Simulation summary

- Al(CH2CHCH2)(C2H5)2 adsorbed on Al/Ni-terminated NiAl(110): rev-vdW-DF2 shortest bond from adsorbate Al to surface Ni 2.42 Å, shortest bond from adsorbate Al to surface Al 2.79 Å, shortest bond from adsorbate C to surface Ni 2.09 Å, shortest bond from adsorbate C to surface Al 2.17 Å, longest Al-C bond length within the adsorbate 2.42 Å, longest C-C bond length within the adsorbate 1.54 Å